Simulation summary

Calculations on the band of the C-H stretch of CH bonded to two C and Ru (the higher in wavenumber of 2 such; 5 modes per cell) at the reacting site after the step RuCp2 → Ru(C5H5)* + C5H5* on Ru(0001) (clean) (1.0 nm² supercell) with PBEsol (remark: not checked against measurements; the product may have lower forms) yield an infrared intensity (per cell, field normal to the surface) of 1.2 km/mol.
Calculations on an In vacancy near the In-terminated InAs(001)/HfO2 interface (6.7 Å into the InAs from interface 2, the lower cation-terminated (001) face of InAs against HfO2, at a site bonded to 4 As) with HSE06 (remark: one site in one model; a metastable level; a broken-symmetry spin state; this method missed its lab check) yield a transition level above valence band of InAs (-1/-2) of 0.21 eV, a transition level below conduction band of InAs (-1/-2) of 0.03 eV, a transition level above valence band of amorphous HfO2 (-1/-2) of 2.29 eV and a transition level below conduction band of amorphous HfO2 (-1/-2) of 3.26 eV.
Calculations on a Mo atom (bonded to 6 F, and to O of the surface) of intact adsorbed MoF6 on fluorinated wurtzite ZnO(10-10), with 11.9 F per nm² (coverage 0.75 per nm²) with PBEsol ΔSCF on r2SCAN+rVV10 geometries (remark: not checked against measurements; the surface is metastable, as it has a lower form; partly dissociated, with a bond stretched by over 18%; at best metastable, as a reacted form is lower; a bond of the surface opens; less sure, as electrons probably drifted into a level that the hole pulls down; less sure for a transition metal in a compound) yield a core-level Mo 3d5/2 binding-energy shift (relative to Mo bonded to 6 F in gaseous MoF6) of -2.61 eV.
With PBEsol ΔSCF on HSE06 geometries, we obtain for an O atom (bonded to 3 Al at 1.77 to 1.82 Å; 2.3 Å from the defect's centre; 2.8 Å into the amorphous Al2O3 from the interface) at an O vacancy (charge +1; spin moment 1 μB; 4.4 Å into the amorphous Al2O3 from the interface) in a stack of amorphous Al2O3 film on a β-Ga2O3(-201) substrate (remark: atoms' shifts narrowly missed their lab check; one small model of the interface; the glass has partly ordered) an initial-state part of the O 1s shift (relative to the same atom without the defect) of 1.16 eV and a final-state (screening) part of the O 1s shift (relative to the same atom without the defect) of -0.27 eV.
Calculations on the reaction RhCl(PF3)2* → RhCl(PF3)* + PF3* on Rh(211) precovered with 7.3 CO per nm² (1.78 nm² cell) with harmonic transition-state theory on r2SCAN+rVV10//rev-vdW-DF2 (remark: the same calculation in rev-vdW-DF2 missed its lab check on clean surfaces' barriers; the slab's lower magnetic state isn't used; may be too fast, as any rise to the separated fragments isn't counted) yield a log10 of the reaction probability per collision from the gas (300 °C, if the layer doesn't block it) of 0.0.
With PBEsol, we obtain for a random distribution of F on the N sublattice of cubic zirconium mononitride (ZrN) (space group Fm-3m, No. 225) (N-site fraction 24%, overall site fraction 12.0/100) (remark: many defects may have changed form on relaxing) a density of states at the Fermi level of 0.37 states/(eV atom).
Calculations on Si transport along the coincidence interface of Mo(110) with TaN(0001) of WC type, Ta-terminated (lattices matched 15:14 by surface cells, in-plane rotation 0.4°, TaN lattice strained to fit by 1.4% and -0.7%) with r²SCAN (remark: this method missed its lab check; an idealized interface) yield an activation energy including any defect formation (along [-111]) of 4.36 eV and an activation energy including any defect formation (along [1-12]) of 4.17 eV.
With RPBE//r2SCAN+rVV10, we obtain for the reaction I* + H* → HI(g) (recombinative desorption) at facing atoms of two dimer rows (Si-I and Ge-H) on otherwise bare Si(001)-(2×1) (surface cell area 2.36 nm²) (remark: not checked against measurements; a state with two lone dangling bonds may have a lower, spin-polarized form) a reaction energy (to the separated products) of 1.47 eV.
Calculations on Tc on Zr's site in monoclinic ZrO2 (space group P21/c) (net spin 1 μB at charge -2 and 2 μB at charge -3) with HISS (remark: the spin is unsure; one charge is never the lowest (negative U)) yield a mass-weighted displacement ΔQ between the charge states (-2/-3) of 9.61 amu^½ Å and a largest displacement of an atom between the charge states (-2/-3) of 0.91 Å.
Calculations on a Si atom (bonded to 3 H and N, and to 2 Mo of the surface) of intact adsorbed SiH3(NEt2) on Mo(110) (clean surface) (θ = 0.89 nm⁻²) with r2SCAN+rVV10 (remark: at best metastable, as a reacted form is lower) yield a shortest bond length Si-H of 1.49 Å, a longest bond length Si-H of 1.71 Å, a bond length Si-N of 1.85 Å, a bond length Si-Mo (to the surface) of 2.54 Å and a height above the adsorbate-free surface's top heavy atom of 2.0 Å.
Calculations on the surface reaction W(C2H5)Cl5(ads) + H(ads) → WCl5(ads) + C2H6(ads) on W(110) with rev-vdW-DF2 (remark: this method puts whole depositions too far uphill) yield a reaction energy (each species adsorbed separately) of -2.85 eV.
Calculations on Si3H8 on Co/Si-terminated CoSi(100) with preadsorbed Cp (1.9 nm⁻²) (1.56 nm² surface supercell) with optB88-vdW//rev-vdW-DF2 (remark: the same calculation in rev-vdW-DF2 missed its lab check on clean surfaces; an adsorbate has partly split; an adsorbed state may be short-lived; it may split as it lands) yield an adsorption energy (negative if bound) of -2.81 eV.
With ωB97M-V/SMD//B3LYP-D4, we obtain for breaking of the silicon-oxygen (Si-O) bond of the SiGe model cluster SiH(GeH3)2-OH by OH⁻ in water (microsolvated by 3 extra waters, 1 mol/L etchant, associative route) (remark: this method missed its lab check) a Gibbs energy barrier at 25 °C (largest rise from the reactants or any minimum reached first) of 54.6 kJ/mol, a log10 of the Eyring rate per bond in s⁻¹ (25 °C, 1 mol/L of etchant) of 3.2 and a log10 of the second-order Eyring rate constant per bond in L mol⁻¹ s⁻¹ (25 °C, dilute limit) of 6.2.
Calculations on SiF2N(CH3)2 adsorbed on Si-terminated Mo5Si3(110) with r2SCAN+rVV10//rev-vdW-DF2 (remark: the same calculation in rev-vdW-DF2 missed its lab check) yield a formation energy (against CH4(g), NH3(g), SiH4(g), HF(g) and H2(g)) of -2.54 eV.
Calculations on interstitial H near the orthorhombic HfO2(100)/amorphous Al2O3 interface (6.3 Å into the orthorhombic HfO2 from interface 2, bonded to 1 O at charge +1, bonded to 2 Hf at charge -1, Fermi level at the VBM of orthorhombic HfO2, against H2 molecules) with HISS (remark: one site in one model; the H stays a proton, with its electrons on the stack's own atoms; not checked against measurements) yield a formation energy (charge 0) of 3.05 eV.
Calculations on bilayer MoSSe along the AbA BcB → AbA CaC sliding path (bottom layer Se-Mo-S, top layer S-Mo-Se, read upward) (εxx = εyy = -4%, atomic planes listed from the bottom, A/B/C for anions and a/b/c for cations) with optB86b-vdW (remark: the same calculation in r2SCAN+rVV10 missed its lab check; sensitive to the choice of valence shells) yield a width of a shear domain wall (Frenkel-Kontorova model) of 4.44 nm.
Calculations on the N-O pair (both atoms off-center substitutionals on Ni sites) in orthorhombic nickel monosilicide (NiSi) (space group Pnma, No. 62) (isostructural with MnP, 96 atomic sites per supercell) with PBEsol on rescaled r2SCAN geometries (remark: not checked against measurements; may include binding to the vacancies beside the guests; the two sharing one site, which wasn't tried, may be lower; the interaction reaches far, so further shells and periodic images may matter) yield a binding energy (of the most stable configuration found, positive if they attract) of 1.618 eV.
With PBEsol, we obtain for a single O adatom on one-layer MoSe2 (remark: the same calculation in r2SCAN+rVV10 missed its lab check on barriers) a hopping diffusion barrier in the easiest direction of 1.783 eV.
With RPBE ΔSCF on r2SCAN+rVV10 geometries, we obtain for a surface Co atom (bonded to H and 9 Co, and to Si of the adsorbate; 0.1 Å above the adsorbate-free surface's top heavy atom; one of 3 alike) beside the adsorbed product of the step SiH3* → SiH2* + H* (earlier: SiH4 dissociates at its bond to H) on Co(0001) (clean surface) (θ = 1.19 nm⁻²) (remark: its lab check passed, but had no case like this; the product may have lower forms; about the mean of a spin-split line) a core-level Co 2p3/2 binding-energy shift (relative to the substrate's own line) of -0.05 eV.
With r2SCAN+rVV10, we obtain for La-doped monoclinic HfO2 (P21/c) with La on 6.25% of cation sites and charge-compensating vacancies on 1.56% of O sites (epitaxial constraint: polar phase (111), biaxial strain +2%, orientation of lowest energy for this phase, 1 SQS, Hf30La2O63) (remark: not checked against measurements) an energy relative to the polar Pca21 film of -3.6 meV per formula unit.
Calculations on the ligand transfer F* + TiCl4 → Cl* + TiFCl3, which hands Cl to a top Sc atom (originally bonded to 6 F) on ScF3(100) surface at a six-coordinate site (surface unit cell of 1.62 nm²) with RPBE//r2SCAN+rVV10 (remark: r2SCAN+rVV10 missed its lab check on barriers; a higher saddle may lie on the way; a lower path may exist; a more strongly bound state lies off this path) yield an overall barrier (largest rise from any state to a later one, desorption included) of 0.40 eV.
Calculations on F diffusing interstitially in hexagonal vanadium mononitride (VN) (space group P-6m2, No. 187) (kick-out of N by F en route, slow direction, weak anisotropy) with RPBE + harmonic transition-state theory on rescaled r2SCAN geometries and vibrations (remark: not checked against measurements; a lower path may have been missed; most of the impurity would be trapped at vacancies, so a measured diffusivity would be lower) yield a log10 of the diffusivity in m²/s (100 °C) of -53.4, a log10 of the diffusivity in m²/s (400 °C) of -32.1, a log10 of the diffusivity in m²/s (800 °C) of -22.2, an activation energy of diffusion (Arrhenius slope at 400 °C) of 3.55 eV and a log10 of the diffusion prefactor D0 in m²/s (400 °C) of -5.5.
With HSE06 + transition-state theory with r2SCAN prefactors, we obtain for H_i in amorphous InGaZnO4 with a low mass density of 4.75 g/cm³ (S1 (168-atom structural model)) (remark: a learned potential made the glass; the activation energy is too high, to judge by measurements) a log10 of the defect's diffusivity in cm²/s (at 100 °C, Fermi level at the conduction band minimum, with trapping at charge -1) of -15.7.
With r2SCAN+rVV10//rev-vdW-DF2, we obtain for the reaction OH* → H* + O* on Al/Rh-terminated RhAl(110) precovered with 5.9 Al(CH3) per nm² (1.01 nm² surface supercell) (remark: the same calculation in rev-vdW-DF2 missed its lab check on clean surfaces' barriers; an adsorbed state may be short-lived; the layer rearranges into a higher form than its reference, and a lower one may exist; only an estimate, as no saddle converged) a reverse activation barrier from the separately adsorbed products of 0.42 eV.
With LAK on r2SCAN geometries, we obtain for an In atom (bonded to 6 O; 2.71 Å from the defect) at interstitial H (charge +1; as a hydroxyl; nearest metals Ga at 2.5 Å, Ga at 2.6 Å, In at 2.7 Å, Ga at 3.2 Å and Ga at 3.4 Å) in amorphous indium-gallium oxide (1:5 In:Ga) (remark: such values missed their lab check, which had only other elements; a learned potential made the glass; includes a lasting rearrangement of the glass) a quadrupole coupling C_Q of ¹¹⁵In of 131 MHz.
With PBEsol on HSE06 geometries, we obtain for Ti on Hf's site next to Zr on Hf's site in monoclinic HfO2 (space group P21/c) (charge -1, spin 1/2, about C1 symmetry, nucleus: Zr with 7 O at 2.03 to 2.29 Å, part of the defect, 3.85 Å from the atom with the most spin) (remark: hardly checked against measurements for such a metal; the isotropic part is numerically unsure by about 3 MHz; the isotropic part lacks core polarization) an isotropic ⁹¹Zr hyperfine coupling a of 0.42 MHz.
Calculations on the reaction Al(CH3CH(CH2)CH3)(dmap)* → Al(dmap)* + CH3CH(CH2)CH3* on Al/Cu-terminated η2-CuAl(001) (axes b < c < a) (dmap: 1-dimethylamino-2-propoxide) with optB88-vdW//rev-vdW-DF2 (remark: this method puts whole depositions too far uphill) yield a reaction energy (each species adsorbed separately) of -0.03 eV.
Calculations on the third intermediate in the aqueous cleavage of the Ta-N bond of TaO(OH)2-NHTaO(OH)2 (a cluster model of the oxidised surface of a nitride of Ta) by HO2⁻ (keeping its O-O bond) (3 further explicit waters, etchant at 1 mol/L, a path on which the metal first binds the new group; at this point: with the bond whole and a new group other than water on the metal) with B3LYP-D4/C-PCM yield a Ta-N distance (bond to the leaving group) of 2.260 Å.
With rev-vdW-DF2, we obtain for SiH4 adsorbed on Si-terminated PtSi(011) (axes b < a < c) precovered with 6.3 Cl per nm² (1.58 nm² surface supercell) (remark: this method missed its lab check on clean surfaces) an adsorption energy (negative if bound) of -0.18 eV and a change in adsorption energy from the clean surface (positive if weaker) of 0.04 eV.
With r2SCAN+rVV10, we obtain for monoclinic (P21/c) Hf0.75Zr0.25O2 with Ti on 3.12% of the cation sites (stress-free, one quasi-random Hf23Zr8TiO64 cell) a mean static permittivity (at fixed strain) of 18.5, a lowest principal static permittivity (at fixed strain) of 15.0, a middle principal static permittivity (at fixed strain) of 19.4 and a highest principal static permittivity (at fixed strain) of 21.3.
Calculations on gaseous NHF2 (name: difluoroamine) with G0W0@ωB97X-D3(BJ)//ωB97X-D3(BJ) yield a binding energy of occupied level 1 (counted from the highest, with levels of like energy grouped) of 12.4 eV, a binding energy of occupied level 2 (counted from the highest, with levels of like energy grouped) of 15.6 eV, a binding energy of occupied level 3 (counted from the highest, with levels of like energy grouped) of 15.9 eV, a binding energy of occupied level 4 (counted from the highest, with levels of like energy grouped) of 16.3 eV, a binding energy of occupied level 5 (counted from the highest, with levels of like energy grouped) of 18.4 eV and a binding energy of occupied level 6 (counted from the highest, with levels of like energy grouped) of 19.8 eV.
Calculations on an O atom (bonded to 4 In at 2.07 to 2.31 Å) in amorphous In-Ga oxide (In:Ga = 2:1) (defect-free, quenched sample 5) with r²SCAN (remark: such values missed their lab check; a learned potential made the glass) yield a quadrupole coupling C_Q of ¹⁷O of 2.54 MHz and a field-gradient asymmetry η of 0.58.